Calculated properties

## ordered Sc0.25In0.25Al0.5N (Pm), ε = +3.6% along [010], all other strain components zero
DFT-PBE results
remark: doubtful
hole mass (harmonic mean over directions): 1.320 m_e

## InGa2AuSb4 (Pmm2)
DFT-HSE06 results
computed band gap: 0.00 eV

## zinc blende Si0.5Ge0.5
AM05 results
volume: 21.3 Å³/atom

## NiSi2 (nickel disilicide) (Fm-3m)
DFT-PBE results
remark: without LO-TO splitting
highest zone-center phonon frequency: 314 cm-1

## In (indium) (I41/amd)
DFT-PBE results
mean distance to the nearest neighbour: 3.115 Å
lattice constant a: 6.027 Å
lattice constant c: 3.162 Å
mean distance from the In site to its 6 nearest neighbours: 3.131 Å

## Fe4B6O15 (R3)
PBE+U results
formation energy: -2.36 eV/atom

## GaAs (gallium arsenide) (P63/mmc)
DFT-r2SCAN results
lowest optical phonon at the zone centre (negative if imaginary): 62.69 cm⁻¹

## NiB (nickel monoboride) (P63/mmc), (0001) plane strained biaxially by +3%
DFT-r2SCAN results
remark: without LO-TO splitting
highest zone-center phonon frequency: 1160 cm-1

## rock salt calcium selenide (Fm-3m)
revPBE results
mean electronic relative permittivity: 5.474
long-wavelength refractive index (mean over directions): 2.340
birefringence (extraordinary less ordinary index): 0.000
experiment: electronic permittivity 5.1 (rock-salt), refractive index 2.274 (B1, at 589 nm)

## LaAl4 (I4/mmm)
DFT-PBE results
density of states within about 0.2 eV of the Fermi level: 0.496 states/eV per atom

## Ga2AlP2Sb (I-4m2)
PET-MAD-S 1.6 (machine-learned potential) results
bulk modulus: 68 GPa

## Ta2Ti2CN3 (Cm)
LAK results
density of states within about 0.2 eV of the Fermi level: 0.469 states/eV per atom

## FePtNi (P3m1), (11-20) plane strained biaxially by -0.8%
DFT-PBEsol results
lattice constant a: 2.628 Å
lattice constant c: 6.204 Å
density: 13.76 g/cm³
mean distance to the nearest neighbour: 2.493 Å
shortest distance from Ni to its first shell of neighbours: 2.429 Å
longest distance from Ni to its first shell of neighbours: 2.657 Å

## BiRuO3 (R3c), (0001) plane strained biaxially by +0.5%
DFT-PBE results
computed band gap: 0.00 eV

## LiBiO3 (lithium bismuthate) (R-3c), using the LiNbO3 cell parameters
HSE06@PBE results
computed smallest direct gap: 2.574 eV
experiment: unstrained LiBiO3 (Pccn): optical gap 1.63 eV (diffuse reflectance)

## Si (I-43m), at 2 GPa
SCC-DFTB (tight binding) results
computed smallest direct gap: 2.894 eV
experiment: Si (phase not stated) at ambient pressure: smallest direct gap 3.4 eV (4 K)